At the DFT (r2SCAN) level, CrCo5Al4 (P4/mmm, no. 123) shows an interband ε2 (3 eV) of 18 and an interband ε2 (5 eV) of 8.9.

At the DFT (r2SCAN) level, TmNiSn (Pnma, no. 62) shows an electrons per atom (filled shells, Tm 5d) of 2.2, a band centre from the Fermi level (filled shells, Tm 5d) of -2.50 eV, an electrons per atom (filled shells, Ni 3d) of 8.9, a band centre from the Fermi level (filled shells, Ni 3d) of -1.78 eV, an electrons per atom (filled shells, Sn 5s) of 1.3 and a band centre from the Fermi level (filled shells, Sn 5s) of -8.00 eV.

According to r2SCAN+rVV10, C26H38N2 (P-1, no. 2) has a distance to the next valence band of 0.00 eV.

At the DFT (r2SCAN) level, Ca6Mg5Ga (Immm) shows a states at the Fermi level per eV per atom of its element (Ca 3d) of 0.66, a states at the Fermi level per eV per atom of its element (Ga 4s) of 0.024 and a states at the Fermi level per eV per atom of its element (Ga 4p) of 0.72.

At the DFT (r2SCAN) level, PrNiC2 (Amm2) (remark: metallic, and in good metals electrons carry most of the heat) shows a bulk over shear modulus of 1.64, a longitudinal sound speed of 6.29 km/s, a transverse sound speed of 3.65 km/s, a mean sound speed of 4.05 km/s, a Debye temperature of 506 K and a minimum lattice thermal conductivity of 1.3 W/(m K).

At the r2SCAN+rVV10 level, BaSn2Cl6 (C2/m, no. 12) shows a band centre from the valence band top (filled shells, Cl 3p) of -2.25 eV.

At the r2SCAN+U level, TlFeOsO6 (P312, no. 149) shows a permittivity at 633 nm (ε1) of 5.9 and a permittivity at 633 nm (ε2) of 6.4.

According to r2SCAN+rVV10, SnTe (stannous telluride) (R3m, no. 160) has a band centre from the valence band top (filled shells, Te 5p) of -3.28 eV.

According to r2SCAN+U, Cd2CoNpO6 (P2_1/c, no. 14) has an electron mass (at 20° from a) of 5.2 m_e, an electron mass (at 20° from the normal to the ab plane) of 7.9 m_e and an electron mass (along b) of 16 m_e.

According to r2SCAN+U, Ba2CoB6O12 (R-3, no. 148) has a bulk modulus of 70 GPa.

According to r2SCAN+rVV10, (NH4)2CuF4·2H2O (C2/c, no. 15) has a volume of 8 Å³ per atom.

At the DFT (r2SCAN) level, CaYRh4Ge4 (P4/mmm, no. 123) shows a unscreened plasma energy of free electrons of 4.00 eV, a least unscreened plasma energy over polarisations of 3.54 eV, a lowest plasmon of 14.84 eV, a plasmonic quality −ε1/ε2 at 633 nm of 0.07, a sunlight absorbed by an opaque piece of 45 % and a daylight through a 10 nm film of 33 %.